Simulation summary

- Ga2Al4P3Sb3 (P-4m2), -2.4% isotropic strain within the (001) plane: rMGGAC hole mass (harmonic mean over directions) 0.274 m_e
- AlGaTe2 (Cm), +3% isotropic strain within the (001) plane: r2SCAN+D3(BJ) hole mass (harmonic mean over directions) 0.263 m_e, energy relative to the unstrained cell 14.45 meV/atom, mean in-plane stress, positive in tension 2.380 GPa
- CsCrTe2 (R3m): AK13 (remark: doubtful) hole mass (harmonic mean over directions) 1.040 m_e
- Cs2ZnSi (Cmcm): r2SCAN meta-GGA hole mass (harmonic mean over directions) 0.559 m_e
- GeBi2Te4 (R-3m): rVV10 hole mass (harmonic mean over directions) 0.106 m_e
- ZrTiO4 (P2/c), -1% isotropic strain within the (010) plane: r2SCAN meta-GGA hole mass (harmonic mean over directions) 1.797 m_e, energy relative to the unstrained cell 3.180 meV/atom, mean in-plane stress, positive in tension -4.653 GPa
- Ge8H26Al2N4 (P-1): mBEEF hole mass (harmonic mean over directions) 2.790 m_e
- Rb2SBr4 (I4/mmm): r2SCAN meta-GGA (remark: doubtful: two programs disagree under PBEsol) hole mass (harmonic mean over directions) 6.665 m_e
- PF3 (Ama2): r2SCAN+D3(BJ) (remark: doubtful) hole mass (harmonic mean over directions) 5.516 m_e
- anorpiment (As2S3): r2SCAN+D3(BJ) hole mass (harmonic mean over directions) 1.330 m_e, median energy of the optical transitions 5.374 eV
- TiGeO4 (P-4m2): DFT (PBEsol) (remark: doubtful) hole mass (harmonic mean over directions) 1.715 m_e
- InSbCl6 (C2/m): r2SCAN meta-GGA hole mass (harmonic mean over directions) 1.070 m_e
- beta-WO3 (Pbcn), +1.2% uniaxial strain parallel to [001]: r2SCAN meta-GGA (remark: doubtful) hole mass (harmonic mean over directions) 2.332 m_e
- RbAu2As (Cmcm): r2SCAN meta-GGA hole mass (harmonic mean over directions) 0.617 m_e
- NaGaGeO4 (I-4): DFT (PBEsol) hole mass (harmonic mean over directions) 2.667 m_e, shear modulus (Hill average) 22.42 GPa, Young's modulus (Hill average) 58.05 GPa, elastic constant C11 90.89 GPa, elastic constant C12 32.89 GPa
- MgBe3Se4 (P-43m), +1.5% isotropic strain within the (001) plane: rSCAN hole mass (harmonic mean over directions) 0.496 m_e, energy relative to the unstrained cell 2.785 meV/atom, mean in-plane stress, positive in tension 1.558 GPa
- CsRbPtC2 (P3m1): r2SCAN meta-GGA (remark: doubtful) hole mass (harmonic mean over directions) 0.368 m_e
- C4H5BrAtN3 (P-1): TASK (remark: doubtful) hole mass (harmonic mean over directions) 6.065 m_e
- Ga2SeS, 2D slab: GLLB-SC hole mass (harmonic mean over directions) 3.103 m_e
- C20H24N4O10 (P-1): r2SCAN+D3(BJ) (remark: doubtful: the cell isn't fully relaxed) hole mass (harmonic mean over directions) 4.184 m_e
- HfWO5 (Cm): DFT (PBEsol) (remark: doubtful) hole mass (harmonic mean over directions) 1.297 m_e
- C8H8Br4 (P2_1/c), 1 GPa: r2SCAN+SOC hole mass (harmonic mean over directions) 1.376 m_e
- CaIrO3-type MgSiO3: AK13 (remark: doubtful) hole mass (harmonic mean over directions) 1.277 m_e
- K3NaNb4O12 (Im-3m), -3.6% isotropic strain within the (111) plane: GLLB-SC (remark: doubtful) hole mass (harmonic mean over directions) 1.489 m_e
- RbKZrCl6 (I-4): DFT (PBEsol) (remark: doubtful) hole mass (harmonic mean over directions) 2.208 m_e
- La4SeS3O4 (Cm), 6 GPa: LAK (remark: doubtful) hole mass (harmonic mean over directions) 0.906 m_e
- Ga7AlSe8 (P3m1): rSCAN hole mass (harmonic mean over directions) 0.362 m_e
- Mg6Te5Se (C2/m), +2.4% shear strain between [001] and [010]: DFT (PBEsol) hole mass (harmonic mean over directions) 0.304 m_e, energy relative to the unstrained cell 1.518 meV/atom, shear stress 0.817 GPa
- Sr2OTe (P4/nmm), 2 GPa: DFT (PBEsol) hole mass (harmonic mean over directions) 0.594 m_e, median energy of the optical transitions 5.425 eV
- Al3B2As5 (Imm2), on the lattice of Ga3B2As5: DFT (PBEsol) hole mass (harmonic mean over directions) 0.213 m_e
- C8H8OS2 (P-1), +1.5% isotropic strain within the (001) plane: rVV10 (remark: doubtful) hole mass (harmonic mean over directions) 4.687 m_e
- BaPtS3 (P63/mmc): MN15-L hole mass (harmonic mean over directions) 1.170 m_e